Computed values

## B2S3 (space group Cmc21, #36), +1% uniaxial strain along [100], other dimensions held
hybrid DFT (HSE06) results
calculated lowest direct bandgap: 3.088 eV

## CoSnO2 (space group P63/mmc, #194), on the lattice of CrSnO2
HISS results
min. optical phonon freq. at Γ (imag. as negative): 48.62 cm^-1

## BaCa3Te4 (space group P4/mmm, #123)
TASK results
calculated bandgap energy: 2.77 eV

## C49 HfSi2 (space group Cmcm), +1.5% biaxial strain in the (010) plane, other dimensions held
DFT (r2SCAN) results
mean NN distance: 2.587 Å
minimum distance from Hf to its nearest neighbors: 2.729 Å
longest Hf–neighbour distance in the first coordination sphere: 2.968 Å

## Nb2PtPd3 (space group Pmm2)
hybrid DFT (HSE06) results
formation energy from the elements: -0.63 eV atom⁻¹

## CdPb2S3 (space group Immm, #71), +1.6% biaxial strain in the (001) plane
DFT (PBEsol) results
remark: without LO-TO splitting
highest optical phonon frequency at Γ: 232 cm^-1

## La2PdZnAs2O2 (space group P-4m2), +2.4% biaxial strain in the (110) plane
DFT (r2SCAN) results
remark: without LO-TO splitting
highest optical phonon frequency at Γ: 439 cm^-1

## TiSn3S5Se3 (space group R3m, #160)
DFT (r2SCAN) results
atomic volume: 24.2 Å³ per atom

## half-Heusler HfPtGe, +2.4% uniaxial strain along [001]
DFT (r2SCAN) results
atomic volume: 19.4 Å³ per atom

## ZnNi2In (space group P4/mmm)
HSEsol results
min. optical phonon freq. at Γ (imag. as negative): 114.2 cm^-1

## Cr2Ni3Pt3 (space group Fmmm, #69)
PBEsol+DMFT results
largest long-lived d-shell local moment in the paramagnetic state: 3.345 Bohr magnetons
max. d-shell μ_inst: 3.635 Bohr magnetons

## K3Ta2SbO9 (space group P-3m1, #164)
BLYP results
remark: doubtful
hole conductivity effective mass (directional harmonic mean): 1.392 m_e

## Mg2Al2S2Se3 (space group P-3m1, #164)
MGGAC results
hole conductivity effective mass (directional harmonic mean): 0.656 m_e

## GeSi7 (space group Pmm2)
DFT (PBEsol) results
atomic volume: 20.3 Å³ per atom

## NiO (space group R-3m), -2.25% uniaxial strain along [11-20], other dimensions held
DFT (r2SCAN) results
max. Γ phonon freq. (computed cell): 534.7 cm^-1
maximum site-projected spin moment: 1.583 Bohr magnetons
strain energy: 5.171 meV atom⁻¹
longitudinal stress in uniaxial tension (+) or compression (−): -8.338 GPa
measured: unstrained NiO (rhombohedral, R-3m): ordered moment 2 μB (for Ni, neutron diffraction)

## CuAlGaO4 (space group Imma, #74)
hybrid DFT (HSE06) results
remark: doubtful
calculated bandgap energy: 2.53 eV
measured: CuAlGaO4 (phase not stated): band gap 1.87 eV

## TaW2Ti (space group C2/m, #12)
DFT (PBEsol) results
ρ(300 K): 13.1 μΩ cm

## 2H-WS2 (space group P63/mmc, #194), +2.25% shear strain between [11-20] and [0001]
rVV10 results
strain energy: 0.418 meV atom⁻¹
τ: 0.313 GPa

## ScGaN2 (space group P4/nmm, #129)
DFT (PBEsol) results
atomic volume: 10.4 Å³ per atom

## BaSnAs (space group P21/m, #11)
DFT (PBEsol) results
remark: doubtful: it relaxed to a cell whose proportions differ from the given one's by over 8%
B0: 36 GPa

## Hg3AsClI2 (space group Pm, #6)
PBEsol+SOC results
GH: 6.53 GPa
VRH Young's modulus: 16.83 GPa
Poisson's ratio from the Hill-averaged bulk and shear moduli: 0.288
longitudinal acoustic velocity (polycrystalline average): 1.760 km/s
speed of sound (shear waves, polycrystal): 0.960 km/s

## ZnIn2SeS3 (space group Cm, #8)
SevenNet-0 (machine-learned potential) results
GH: 15.76 GPa
VRH Young's modulus: 40.31 GPa
Poisson's ratio from the Hill-averaged bulk and shear moduli: 0.279
longitudinal acoustic velocity (polycrystalline average): 3.473 km/s
speed of sound (shear waves, polycrystal): 1.924 km/s
θD^el: 214.8 K

## V2MoCo9 (space group P-3m1, #164)
optB86b-vdW results
remark: doubtful: it includes the strain energy of another functional's geometry
mixing enthalpy with respect to Pm-3m VCo3 and Pm-3m MoCo3: -0.163 meV atom⁻¹

## ZnGa2Se2Te2 (space group P1, #1)
DFT-LDA results
electron band mass: 0.11 m_e